DFT results

Calculations on Cu3Mo2O9 (P-1) with DFT (r2SCAN) yield a ΔE (1st peak − 1st inflection point) of 0.5 eV.

With DFT (r2SCAN), we obtain for FGaMnO3 (Imma) a ΔE (1st peak − 1st inflection point) of 0.5 eV.

Calculations on CuFO3Ta (P-1) (element: O, hole: whole) with DFT (r2SCAN) yield a ΔE (1st peak − 1st inflection point) of -1.4 eV.

Calculations on Cu2F2H3KO8P2 (C2/m) with DFT (r2SCAN) yield a ΔE (1st peak − 1st inflection point) of 1.0 eV.

With DFT (r2SCAN), we obtain for CuS2Br6 (P-1) a ΔE (1st peak − 1st inflection point) of 0.5 eV.

Calculations on Zr4ON3 (Cmmm) with DFT (r2SCAN) yield a ΔE (1st peak − 1st inflection point) of 2.3 eV.

With DFT (r2SCAN), we obtain for CuMnO4V (Cmcm) a ΔE (1st peak − 1st inflection point) of 0.6 eV.

Calculations on cobalt blue (CoAl2O4) with DFT (r2SCAN) yield a ΔE (1st peak − 1st inflection point) of 7.1 eV.

Calculations on Br2STh2 (R-3m) with DFT (r2SCAN) yield a ΔE (1st peak − 1st inflection point) of 4.3 eV.

With DFT (r2SCAN), we obtain for ClCoCu6O8 (Fm-3m) a ΔE (1st peak − 1st inflection point) of 0.7 eV.

With DFT (r2SCAN), we obtain for AlOY3 (Pm-3m) (element: O, hole: whole) a ΔE (1st peak − 1st inflection point) of 0.5 eV.